DFT results

DFT-LDA run on Al4SbAs3 (P-43m) finished: calculated energy band gap = 0.61 eV
r²SCAN run on monoclinic Sc4Al3N7 (C2/m) finished: calculated energy band gap = 0.76 eV
GGA-PBEsol run on hexagonal Lu2Ni12P7 (P-6), +4.5% biaxial strain in the (0001) plane finished: calculated energy band gap = 0.00 eV
WC run on rhombohedral LuWAs3 (R-3c), at 8 GPa finished: calculated energy band gap = 0.00 eV